{"compound": "V12Sn3P", "space_group": "Pmmm", "method": "r2SCAN", "Fermi-level DOS projected onto V 3d orbitals (per eV per V atom)": 0.92, "Fermi-level DOS projected onto Sn 5s orbitals (per eV per Sn atom)": 0.010, "Fermi-level DOS projected onto Sn 5p orbitals (per eV per Sn atom)": 0.11, "Fermi-level DOS projected onto P 3p orbitals (per eV per P atom)": 0.065}
{"compound": "Hf4Bi3Te", "space_group": "Pmmn", "method": "r2SCAN+rVV10", "Fermi-level DOS projected onto Hf 5d orbitals (per eV per Hf atom)": 0.48, "Fermi-level DOS projected onto Bi 6s orbitals (per eV per Bi atom)": 0.027, "Fermi-level DOS projected onto Bi 6p orbitals (per eV per Bi atom)": 0.33, "Fermi-level DOS projected onto Te 5s orbitals (per eV per Te atom)": 0.016, "Fermi-level DOS projected onto Te 5p orbitals (per eV per Te atom)": 0.15}
{"compound": "Zr3CuZn8", "space_group": "R3m", "method": "r2SCAN", "Fermi-level DOS projected onto Zr 4d orbitals (per eV per Zr atom)": 0.88, "Fermi-level DOS projected onto Cu 3d orbitals (per eV per Cu atom)": 0.10, "Fermi-level DOS projected onto Zn 3d orbitals (per eV per Zn atom)": 0.010}
{"compound": "Hf4NiPd", "space_group": "P4/mcc", "method": "r2SCAN", "Fermi-level DOS projected onto Hf 5d orbitals (per eV per Hf atom)": 0.72, "Fermi-level DOS projected onto Ni 3d orbitals (per eV per Ni atom)": 0.40, "Fermi-level DOS projected onto Pd 4d orbitals (per eV per Pd atom)": 0.086}